Computed values

r2SCAN meta-GGA predicts that tetragonal Al1 C1 Co2 Fe1 (No. 123) has a permittivity at 633 nm (ε1) of 0.36 and a permittivity at 633 nm (ε2) of 18.

r2SCAN meta-GGA predicts that tetragonal Mg5 Pd4 Zn1 (No. 123) has a permittivity at 633 nm (ε1) of -14 and a permittivity at 633 nm (ε2) of 11.

r2SCAN meta-GGA gives tetragonal Hf4 Y1 Zn5 (No. 123) a permittivity at 633 nm (ε1) of 3.5 and a permittivity at 633 nm (ε2) of 27.

r2SCAN meta-GGA gives tetragonal Bi1 Pt2 Y2 (No. 127) a permittivity at 633 nm (ε1) of -8.0 and a permittivity at 633 nm (ε2) of 24.

r2SCAN meta-GGA predicts that tetragonal Au2 Ga1 Hf1 (No. 139) has a permittivity at 633 nm (ε1) of -5.3 and a permittivity at 633 nm (ε2) of 21.

r2SCAN+U gives Ba2FeReO6 (I4/mmm) a permittivity at 633 nm (ε1) of 4.0 and a permittivity at 633 nm (ε2) of 0.28.

r2SCAN meta-GGA gives Zr6MoZn (I4/mmm) a permittivity at 633 nm (ε1) of -5.5 and a permittivity at 633 nm (ε2) of 23.

r2SCAN meta-GGA predicts that Tm2Mo3Si4 (P21/c) has a permittivity at 633 nm (ε1) of 6.9 and a permittivity at 633 nm (ε2) of 19.

r2SCAN meta-GGA predicts that tetragonal Cu1 La4 Zn3 (No. 123) has a permittivity at 633 nm (ε1) of -3.4 and a permittivity at 633 nm (ε2) of 20.

r2SCAN+rVV10 gives rhombohedral La1 Sc1 Te2 (No. 166) a permittivity at 633 nm (ε1) of 0.03 and a permittivity at 633 nm (ε2) of 3.2.

r2SCAN meta-GGA predicts that CaNiRh2C (P4/mmm) has a permittivity at 633 nm (ε1) of -6.5 and a permittivity at 633 nm (ε2) of 25.

r2SCAN meta-GGA predicts that monoclinic Ir1 Zn11 Zr1 (No. 12) has a permittivity at 633 nm (ε1) of -3.0 and a permittivity at 633 nm (ε2) of 20.

r2SCAN meta-GGA predicts that tetragonal Co1 Ni1 P2 Sc1 (No. 119) has a permittivity at 633 nm (ε1) of -0.55 and a permittivity at 633 nm (ε2) of 21.

r2SCAN+rVV10 predicts that rhombohedral Br1 N2 Sr4 (No. 166) has a permittivity at 633 nm (ε1) of 5.6 and a permittivity at 633 nm (ε2) of 1.4.

r2SCAN meta-GGA predicts that tetragonal Au1 La2 Pt3 Sn4 (No. 115) has a permittivity at 633 nm (ε1) of -0.99 and a permittivity at 633 nm (ε2) of 17.

r2SCAN meta-GGA gives cubic Au1 Pd1 Sc2 (No. 225) a permittivity at 633 nm (ε1) of -4.4 and a permittivity at 633 nm (ε2) of 5.1.